[DD-PBE0 on HSE06 geometries] C-type Y2O3, Sn_Y, charge 0, spin 1/2, on the Y site with 6 O at a mean 2.28 Å, about S6 symmetry, nucleus: Y with 6 O at 2.25 to 2.33 Å, 4.0 Å from the atom with the most spin, mean of 6 alike (remark: this charge is never the stable one; the isotropic part lacks core polarization): ⁸⁹Y Fermi contact coupling a_iso = -3.36 MHz, ⁸⁹Y dipolar hyperfine coupling constant T (A∥ = A_iso + 2T) = -0.28 MHz